Compound; Space group; Case; Method; Remark; Result
MgPbSn4Se6; P2/m; -; WC; -; computed energy of the lowest unoccupied state relative to the highest occupied state 0.025 eV
α-CuInSe2; -; Na_In center, substituted fraction x = 1/8; TM; -; computed energy of the lowest unoccupied state relative to the highest occupied state 0.000 eV
MgCd2Hg2Te5; F222; -; hybrid DFT (HSE06); -; "computed largest gap near EF 0.987 eV; computed energy of the lowest unoccupied state relative to the highest occupied state 0.987 eV"
MgCuInTe3; Cm; (010) surface, 4.4 Å film; DFT (r2SCAN); -; surface energy per unit area 0.29 J m⁻²
Cs2SrCdCl6; No. 225; -; r2SCAN0; -; "computed largest gap near EF 6.828 eV; computed energy of the lowest unoccupied state relative to the highest occupied state 6.828 eV"
Sc4AsP2Se; No. 123; -; MS1; -; volume 19.9 Å^3/atom
Nb4InC2P (11-20) surface; No. 187; 8.0 Å slab; DFT (r2SCAN); -; surface energy per unit area 2.45 J m⁻²
MgSc2SnN4; No. 25; Cd_Sc center (site 1 of 2), substituted fraction x = 1/8; hybrid DFT (HSE06); doubtful: the moment doesn't fit the electron count, so bands are partly filled on this k-mesh; "computed largest gap near EF 1.463 eV; computed energy of the lowest unoccupied state relative to the highest occupied state 0.000 eV; net spin magnetic moment per cell 0.750 Bohr magnetons; maximum local spin moment 0.159 Bohr magnetons"
IrGe (110) surface; No. 62; 7.5 Å slab; DFT (r2SCAN); -; D(E) averaged from about 0.2 eV below to about 0.2 eV above EF 0.495 states/eV per atom
Ba2YZrO6; No. 12; v_O^× center (4-fold site), 30-atom cell, chemical potentials of the pure elements; r2SCAN+D3(BJ); doubtful: it includes the strain energy of another functional's geometry; formation energy -0.22 eV
Pt2B; P63/mmc; (10-11) surface, 9.8 Å film; DFT (PBEsol); -; WF 5.19 eV
WCrB2; I41md; (110) surface, 5.3 Å film; HISS; -; computed bandgap 0.00 eV